## Al(CH3)3 adsorbate on Al-terminated Al3Ta(110) bearing 8.6 C atoms nm⁻², 1.4 nm² cell
rev-vdW-DF2 results
remark: the surface itself rearranges; the layer rearranges into a lower form than its reference; an adsorbed state may be short-lived; it may split as it lands; the layer has a lower arrangement that the search missed; may include a further rebuilding of the surface
adsorption-induced work function change: -0.01 eV
largest harmonic frequency of the adsorbed species: 3007 cm⁻¹

## atomic Al adsorbed on Al-terminated Al3Ti(110) precovered with 10.7 C per nm², 1.4 nm² cell
rev-vdW-DF2 results
remark: the surface itself rearranges; the layer rearranges into a lower form than its reference; the layer has a lower arrangement that the search missed; may include a further rebuilding of the surface
adsorption-induced work function change: 0.07 eV
largest harmonic frequency of the adsorbed species: 292 cm⁻¹